First-principles data

According to HSE06, Ru_Ti in rutile TiO2 (space group P4_2/mnm) (charge +3, spin 1/2, about Cs symmetry, nucleus: Ti with 6 O at 1.84 to 2.11 Å, 3.09 Å from the atom with the most spin, mean of 2 alike) (remark: hardly checked against measurements for such a metal) has a ⁴⁷Ti isotropic hyperfine coupling constant of -9.78 MHz and an A_dip(⁴⁷Ti) (A∥ = A_iso + 2A_dip) of -1.72 MHz.

According to r2SCAN-D4//ωB97X-D3(BJ), the gas-phase formation of ScBr2F and SiBrF3 from ScBr3 and SiF4 via ligand exchange (remark: not checked against measurements; the saddle lies below the separated products; part of the path wasn't followed, so the barrier may be higher) has an enthalpy change from the separated reactants to the singlet activated complex at 298 K of 4.9 kJ mol⁻¹.